Crystal; Case; Functional; Remark; Activation energy from the adsorbed reactant [eV]
reaction Ru(CH3NC(CH3)NCH2)(Me-amd)(CO)2* → Ru(Me-amd)(CO)2* + CH3NC(CH3)NCH2* on Ru(10-15); Me-amd: N,N'-dimethylacetamidinate; RPBE//rev-vdW-DF2; further bonds break past the saddle; 0.17